Computed values

Crystal  Functional  Formation energy per atom [eV per atom]  expt.
beta-FeNaO2  PBE+U  -1.80  formation enthalpy -698.3 kJ/mol (orthorhombic, 298 K)
orthorhombic CrB  SCAN  -0.38  formation enthalpy -75.4 kJ/mol (orthorhombic)